Calculated properties

Q: What does SOGGA give for C₂₆H₁₂Br₄GaS₁₄ in P2₁/m?
A: The DOS near E_F (about ±0.4 eV) is 0.056 states/eV per atom.

Q: What does DFT (r2SCAN) give for CaPd₅AlGa intermetallic in Cmmm?
A: The DOS near E_F (about ±0.4 eV) is 0.322 states/eV per atom and the total-energy difference E − E(ordered I4mm) is -0.592 meV/atom.

Task: estimate the MS1 result for In₆AlP₃As₄ in R3m.
Answer: DOS near E_F (about ±0.4 eV) 0.417 states/eV per atom

Task: estimate the rev-vdW-DF2 result for NbMoSe4 in R3m (at 8 GPa).
Answer: DOS near E_F (about ±0.4 eV) 0.377 states/eV per atom

Task: estimate the TM result for ZrTaReMoS₈ in Pmm2.
Answer: DOS near E_F (about ±0.4 eV) 0.374 states/eV per atom

Q: What does vdW-DF-cx give for CrPt₃Se₈ (chromium platinum selenide) in C2/m?
A: The DOS near E_F (about ±0.4 eV) is 0.268 states/eV per atom, the spin polarization P close to the Fermi level is 16.45 % and the maximum local spin moment is 2.794 Bohr magnetons.

Q: What does TASK give for Co8Fe4AlSi3 in Pm-3m (+3% biaxial strain in the (001) plane)?
A: The DOS near E_F (about ±0.4 eV) is 0.193 states/eV per atom, the spin polarization P close to the Fermi level is 56.59 % and the maximum local spin moment is 3.165 Bohr magnetons.

Task: estimate the DFT-PBEsol result for Ir₃CuAl₄ intermetallic in P4/mmm.
Answer: DOS near E_F (about ±0.4 eV) 0.217 states/eV per atom

Q: What does hybrid DFT (HSE06) give for AuCu₂GaS₄ (gold copper gallium sulfide) in Ama2?
A: The DOS near E_F (about ±0.4 eV) is 0.431 states/eV per atom.

Task: estimate the DFT (r2SCAN) result for Mo₆Ni₇ intermetallic in R3̄m (+3% uniaxial strain along [1-100], other dimensions held).
Answer: DOS near E_F (about ±0.4 eV) 1.177 states/eV per atom, energy difference ΔE with respect to the unstrained lattice 12.15 meV/atom and σ (uniaxial, tension positive) 10.45 GPa

Task: estimate the SCAN result for HfSnS₂Te₂ in Imma (-2.4% biaxial strain in the (001) plane).
Answer: DOS near E_F (about ±0.4 eV) 0.279 states/eV per atom

Task: estimate the BLYP result for SnSe₂ (tin selenide) in Pbca.
Answer: DOS near E_F (about ±0.4 eV) 0.292 states/eV per atom

Task: estimate the rev-vdW-DF2 result for TiSe₂ (titanium selenide) in Pnma.
Answer: DOS near E_F (about ±0.4 eV) 0.326 states/eV per atom and relative energy vs. the R3̄m polymorph 60.79 meV/atom

Q: What does DFT-PBEsol give for Y₂Zr₂BiSb (yttrium zirconium bismuth antimonide) in Cmmm?
A: The DOS near E_F (about ±0.4 eV) is 0.896 states/eV per atom and the total-energy difference E − E(ordered Cmcm) is -0.661 meV/atom.

Task: estimate the SCAN+rVV10 result for SrMoW₅S₈ (strontium molybdenum tungsten sulfide) in P1 (at 10 GPa).
Answer: DOS near E_F (about ±0.4 eV) 0.444 states/eV per atom

Task: estimate the DFT (r2SCAN) result for TaVPt₂ intermetallic in P4/mmm.
Answer: DOS near E_F (about ±0.4 eV) 0.699 states/eV per atom

Task: estimate the DFT-PBEsol result for Ti6In6P2N in C2/m.
Answer: DOS near E_F (about ±0.4 eV) 0.586 states/eV per atom

Q: What does DFT (r2SCAN) give for Ag₃Au₅Al₆ intermetallic in Amm2 (at 10 GPa) (remark: doubtful)?
A: The DOS near E_F (about ±0.4 eV) is 0.166 states/eV per atom.

Q: What does DFT (r2SCAN) give for MgSn₂HgSe₄ (magnesium tin mercury selenide) in Imma (Imma order with 46% unlike pairs)?
A: The DOS near E_F (about ±0.4 eV) is 0.202 states/eV per atom and the total-energy difference E − E(ordered P2/m) is 0.413 meV/atom.

Task: estimate the hybrid DFT (HSE06) result for HgSnBi₂ intermetallic in P4₂/mmc.
Answer: DOS near E_F (about ±0.4 eV) 0.479 states/eV per atom

Q: What does AM05 give for Y₃NiLiCuAl₃ in P6̄2c (+2.4% biaxial strain in the (0001) plane)?
A: The DOS near E_F (about ±0.4 eV) is 0.813 states/eV per atom.

Task: estimate the DFT-PBEsol result for Pb₆GeSi₅ in P3m1 (on the lattice of Sn6GeSi5).
Answer: DOS near E_F (about ±0.4 eV) 0.257 states/eV per atom

Task: estimate the DFT-PBEsol result for Ta₄IrAu₃Al₄ intermetallic in Amm2 (at 10 GPa).
Answer: DOS near E_F (about ±0.4 eV) 0.522 states/eV per atom

Task: estimate the DFT (r2SCAN) result for Co4SiGe in Pmc21.
Answer: DOS near E_F (about ±0.4 eV) 0.706 states/eV per atom, spin polarization P close to the Fermi level -38.93 % and maximum local spin moment 1.096 Bohr magnetons